Simulation summary

Within r2SCAN+rVV10, the band of the Mo-O stretch of OH bonded to Mo (one mode per cell) at the reacting site before the step O-MoCl3(OH)* + H2O → O-MoCl2(OH)2* + HCl (earlier: MoCl5 binds at O-H and loses Cl as HCl, then H2O replaces the grafted group's Cl with OH, releasing HCl) on α-cristobalite SiO2(101) with 4.9 single silanols per nm² (1.6 nm² cell) (remark: not checked against measurements; less sure, as it couples to atoms that were held) is found to have an absolute IR intensity A per cell (E-field perpendicular to the surface) of 2.0 km/mol.